{"compound": "Ge2SiC", "space_group": "P-4m2", "system": "-2% biaxial strain in the (001) plane", "method": "PBE", "volume [A^3/atom]": 16.6}
{"compound": "TiGeO4", "space_group": "Pnc2", "system": "on the lattice of SnGeO4", "method": "PBE", "static dielectric constant ε0": 53.1}
{"compound": "A15 Nb3Rh", "method": "PBE", "E_form [eV/atom]": -0.29}
{"compound": "Sb2Te3 (antimony telluride)", "system": "2D sheet", "method": "CHGNet 0.3.0 (machine-learned potential)", "remark": "without LO-TO splitting", "highest optical phonon frequency at Γ [cm-1]": 116}
{"compound": "CrTiCN", "space_group": "Cm", "method": "WC", "density of states within about 0.4 eV of the Fermi energy [states/eV per atom]": 0.394, "maximum local spin moment [Bohr magnetons]": 1.617}
{"compound": "Sr2TiSnO6", "space_group": "Pmm2", "method": "PET-OMat-S (machine-learned potential)", "volume [A^3/atom]": 13.2}
{"compound": "MgS (magnesium sulfide)", "space_group": "F-43m", "method": "PBE0", "theoretical band gap [eV]": 5.24}
{"compound": "Y3ErNi4Sb4", "space_group": "P-43m", "method": "PBEsol", "volume [A^3/atom]": 20.5}